First-principles data

Ca2CrN3 [P-1], (110) slab
functional: r2SCAN
r2SCAN-calculated energy of nondissociative adsorption of NH3: -0.96 eV

HoInNi4 [F-43m], (100) slab
functional: r2SCAN
r2SCAN-calculated energy of nondissociative adsorption of NH3: -1.07 eV

Ge9Mg17Sc [I-4m2], (301) slab
functional: r2SCAN
r2SCAN-calculated energy of nondissociative adsorption of NH3: -1.21 eV

Ni14SiV [P4/mmm], (101) slab
functional: r2SCAN
r2SCAN-calculated energy of nondissociative adsorption of NH3: -1.21 eV